With r2SCAN, we obtain for Li4Pd3 (space group I4/mmm) a density of 6.14 g/cm³, an energy above competing phases of 21 meV/atom, a cohesive energy of 3.02 eV/atom and a states at Fermi level of 0.22 per eV per atom.
With r2SCAN, we obtain for dialuminum triselenide (space group Cc, monoclinic) a density of 3.81 g/cm³, an energy above competing phases of -44 meV/atom and a cohesive energy of 3.96 eV/atom. Experimentally, it has a density of 3.91 g/cm³ (monoclinic). Experimentally, Al2Se3 (phase not stated) has a cohesive energy of 3.93 eV per atom (heats of formation).